Computed values

With r2SCAN+rVV10, we obtain for a Ni2In3(0001)/BaSe3(100) stack a shortest interfacial contact distance of 2.46 Å and a dipole potential step across the interface of -1.43 eV.

With r2SCAN with HSE06 band edges, we obtain for Ca on SiGe(110) an n-type SBH of 0.62 eV and a p-type SBH of 0.42 eV.

Calculations on 1L-MoSSe/1L-WTe2 with r2SCAN+rVV10 yield a binding energy per unit area of 17.48 meV/Å^2, an interlayer distance of 3.738 Å and an interlayer dipole step of 0.036 eV.

Calculations on the a-Nb0.8Si0.2O2.4–GaP interface with r2SCAN with hybrid band edges (remark: a learned potential made the glass; this method failed its lab check) yield a conduction band step from GaP to Nb0.8Si0.2O2.4 of 0.018 eV and a valence band step from Nb0.8Si0.2O2.4 to GaP of 3.44 eV.

Calculations on a film of GaP(110) on CuAlS2(110), coincidence cell 3 with r2SCAN+rVV10 (remark: this method missed its lab check) yield a valence band step from CuAlS2 to GaP of 0.13 eV and a conduction band step from CuAlS2 to GaP of -0.35 eV.

Calculations on MoIr3 on ZnO(10-10) with r2SCAN with HSE06 band edges (remark: this method failed its lab check) yield an n-type SBH of 0.06 eV and a p-type SBH of 2.44 eV.

With r2SCAN+rVV10, we obtain for Cr(110) deposited on Zr-ended orthorhombic perovskite-type CaZrO3(010) an interfacial distance of 1.46 Å.

With DFT (r2SCAN), we obtain for the Ru3La–a-Al2O3 interface (remark: a learned potential made the glass; this method failed a lab check: effective work function on HfO₂) an EWF of 3.527 eV.

Calculations on Ta2AlC on 4H-SiC(0001) with r2SCAN with HSE06 band edges (remark: this method failed its lab check) yield an n-type SBH of 0.28 eV and a p-type SBH of 2.86 eV.

Calculations on Ru(0001) deposited on scheelite-type PbWO4(101) with r2SCAN+rVV10 yield an interfacial distance of 2.04 Å.

With r2SCAN+rVV10, we obtain for an As2Te3(001)/CaH2(001) stack a work of interfacial separation of 0.48 J/m2, a shortest interfacial contact distance of 1.65 Å and a dipole potential step across the interface of 0.79 eV.

Calculations on crystalline HfTaC2 on amorphous HfO2 with 2 O/nm² between them with r2SCAN with HSE06 band edges (remark: a learned potential made the glass; doubtful) yield a p-type SBH of 2.99 eV.

Calculations on Bi(0001) deposited on anti-rutile-type Ti2N(101) with r2SCAN+rVV10 yield a work of separation (WoS) of 1.80 J/m2, an equilibrium contact angle of 0 deg and an interfacial distance of 1.71 Å.

With r2SCAN+rVV10, we obtain for AgMg(110) deposited on ruthenium diboride-type OsB2(110) a work of separation (WoS) of 2.69 J/m2, a W_ad (capped at 2γ_metal) of 2.18 J/m2, an equilibrium contact angle of 0 deg and an interfacial distance of 1.94 Å.

With r2SCAN+rVV10, we obtain for a CuAlSe2(101)/K3Bi(10-10) stack a work of interfacial separation of 0.52 J/m2, a shortest interfacial contact distance of 2.70 Å and a dipole potential step across the interface of 1.96 eV.

Calculations on a TaB(001)/cubic C(111) stack with r2SCAN+rVV10 yield a shortest interfacial contact distance of 1.73 Å.

Calculations on Pb on GaAs(100) with DFT (r2SCAN) yield a specific interfacial energy of 0.59 J/m2.

Calculations on the a-Ga0.8Zn0.2O1.4–GaN interface with r2SCAN with hybrid band edges (remark: a learned potential made the glass) yield a valence band step from Ga0.8Zn0.2O1.4 to GaN of 1.326 eV.

Calculations on a Cd(0001)/Fe(111) stack with r2SCAN+rVV10 yield a work of interfacial separation of 2.39 J/m2, a shortest interfacial contact distance of 2.67 Å and a ΔΦ (Cd relative to Fe) of 0.17 eV.

With r2SCAN with HSE06 band edges, we obtain for the Pb3Nb–a-HfO2 interface (remark: a learned potential made the glass; doubtful) a p-type SBH of 3.896 eV.

Calculations on PbZrO3/BaZrO3 on PbZrO3(001) with a dielectric-dependent hybrid + SOC (remark: this method failed a lab check: barrier for electrons) yield a conduction band step from PbZrO3 to BaZrO3 of 0.748 eV.

With r2SCAN+rVV10 with HSE06 band edges, we obtain for monolayer HfSe2 on Ir(111) (remark: the sheet didn't stay whole; this method failed a lab check: a barrier's change between two contacts, against spectra) an n-type SBH of 0.552 eV and a p-type SBH of 0.584 eV.

With r2SCAN+rVV10, we obtain for a CuCl(110)/CuGaS2(110) stack a work of separation (WoS) of 0.80 J/m2, a shortest interfacial contact distance of 2.17 Å and a potential energy step across the interfacial dipole layer of -0.14 eV.

Calculations on WIr3 on Ga2AsSb(001) with DFT (r2SCAN) yield a specific interfacial energy of 1.05 J/m2.